Compound; Space group; System; Method; Remark; Result
BaZn2; C2/c; r2SCAN structure, axes c < b < a; r²SCAN + Boltzmann transport with a constant mean free path; "this method missed its lab check; in the main functional it relaxed into a higher symmetry; the mean Hall coefficient's sign depends on the scattering that is assumed; the bands' parts of the mean Hall coefficient nearly cancel, so unequal scattering could change even its sign"; ordinary weak-field Hall coefficient at 295 K (negative if electron-like) (averaged over directions) -3.60 ×10⁻¹⁰ m³/C
third transition state in the aqueous cleavage of the Si-O bond of Si(OH)3-OSiH3 (a cluster model of SiO2) by water; -; "4 further explicit waters, in pure water, associative path; at this point: Si-O breaks"; ωB97M-V/SMD//B3LYP-D4; -; "Si-O Wiberg bond order (bond to the leaving group) 0.23; intrinsic atomic orbital charge on the central Si 1.90 e; intrinsic atomic orbital charge on the leaving O -0.87 e"
substitutional F on the O site in amorphous In-Ga-O (In:Ga = 3:1); -; original O-site coordination: 1 Ga + 2 In at 1.82, 2.23 and 2.24 Å, respectively; DD-PBE0; "a learned potential made the glass; not checked against measurements; one site in one model"; "reaction energy of filling the O vacancy (negative if favourable) (from ½F2, charge 0 when empty and +1 when filled, Fermi level at the conduction band minimum) -4.20 eV; reaction energy of filling the O vacancy (negative if favourable) (from ½F2, charge +2 when empty and +1 when filled, Fermi level at the conduction band minimum) -4.97 eV"
quartz (silicon(IV) oxide); P3_221, No. 154; complex of Si-site C and an interstitial Li atom, charge +1, C2 symmetry, local vibrational mode: the 3rd highest of 3, in a phonon gap; r²SCAN; its lab check passed, but had no case like this; "harmonic wavenumber 946 cm-1; harmonic wavenumber (¹³C in place of ¹²C at the defect's C) 924 cm-1"
initially bare AlN(10-10), after replacing 6.5 N per nm² by 3 F each; -; removal of one surface atom as AlF3(g), 0.93 nm² cell; r²SCAN+rVV10; "not checked against measurements; a rebuilt layer, which a real surface needn't reach; an upper bound"; removal energy (at the easiest site found, with any ligands taken from the surface) 3.40 eV
gaseous Cr(PF3)⁻; -; sextet, anion of: (trifluorophosphine)chromium; ωB97M-V//ωB97X-D3(BJ); the quartet is spin-contaminated, so the true gap may differ much; electronic energy of the quartet relative to the sextet 0.44 eV
Rh(111): Rh(C2H4)2(acac)* -> Rh(C2H4)2* + acac*; -; acac: acetylacetonate; RPBE//rev-vdW-DF2; it probably has a faster way to split; energy of the transition state relative to the gas-phase reactant 0.85 eV
post-reaction complex of the ligand exchange IrF6 + TiCl4 → IrClF5 + TiCl3F in the gas phase; -; S = 3/2; PW6B95-D3(BJ)//ωB97X-D3(BJ); "not checked against measurements; strong spin-orbit coupling is left out"; enthalpy at 298 K relative to the separated reactants -87.7 kJ/mol
gaseous aluminium trichloride (AlCl3); -; Al atom (bonded to 3 Cl), isolated molecule; r²SCAN on r²SCAN+rVV10 geometries; -; "Bader charge of Al (ground state) 2.35 e; Bader charge of Al (with the core hole, counting its charge) 2.50 e"
*SiHCl → *SiCl + *H on the Co/Si-terminated CoSi2(110) facet; -; -; RPBE//rev-vdW-DF2; not checked against measurements; reaction energy (each species adsorbed separately) -0.51 eV
hydroxylated α-Al2O3(0001) slab bearing 15.3 bridging OH per square nanometer of surface; -; band of the O-H stretch of hydrogen-bonded OH bonded to two Al (2 modes per cell) at the reacting site before the step O-H* + Hf(MeCp)2Me(OMe) → O-Hf(MeCp)2(OMe)* + CH4, A_cell = 1.4 nm²; rev-vdW-DF2; such values missed their lab check in r2SCAN+rVV10; harmonic wavenumber (intensity-weighted mean) 3428 cm-1
pair of neutral V and Br atoms in vacuum; -; lowest state found, a positive value means Br is the positive end of the dipole; scalar-relativistic r²SCAN; -; "dipole moment (1.2 Å apart) -0.06 D; dipole moment (1.3 Å apart) -0.58 D; dipole moment (1.4 Å apart) -0.89 D; dipole moment (1.5 Å apart) -1.04 D; dipole moment (1.6 Å apart) -1.44 D; dipole moment (1.8 Å apart) -1.90 D"
bixbyite diindium trioxide; Ia-3, No. 206; In-site C, 1×10²⁰ cm⁻³ of C_In defects with charge +1, C2 host site, C relaxed into an interstitial-vacancy-like configuration, phonon scattering by free carriers ignored; HSE06 (partly with r²SCAN force constants) + T-matrix and Boltzmann transport; "the same calculation in r2SCAN missed its lab check on dopants that give free carriers; the defect's scattering is probably a little low; rough, as an atom is too loosely held to be harmonic"; "mean phonon-defect scattering rate (0.5 THz) 0.24 ns⁻¹; mean phonon-defect scattering rate (1 THz) 3.9 ns⁻¹; mean phonon-defect scattering rate (1.5 THz) 23 ns⁻¹; mean phonon-defect scattering rate (2 THz) 89 ns⁻¹; mean phonon-defect scattering rate (3 THz) 150 ns⁻¹; mean phonon-defect scattering rate (4 THz) 140 ns⁻¹"
solid Nb(dmamp)2(NtBu)Cl; -; molecular crystal, space group P21/c, 4 formula units per primitive cell, hypothetical packing copied from the Ta analogue; PBE0-D4//rev-vdW-DF2; the same calculation in rev-vdW-DF2 missed its lab check on differences between like compounds; "static sublimation energy (no vibrations) 101.7 kJ/mol; sublimation enthalpy at 298 K (estimated as the static energy minus 2RT) 96.8 kJ/mol; D4 dispersion part of the static sublimation energy 115.1 kJ/mol"
Si(111), with one H on each top Si atom; -; "etch step (*Si)2SiF2 → the surface without it + SiF2(g) (SiF2 leaving; once the site has reacted with 1 HF), 1.15 nm² cell"; r²SCAN+rVV10; -; zero-point correction to the reaction energy (to the separated products) -0.12 eV
bond cleavage in isolated RuH2(PF3)4⁻ giving RuH2(PF3)3 + PF3⁻; -; -; ωB97M-V//ωB97X-D3(BJ); not checked against measurements; dissociation energy at 0 K 2.90 eV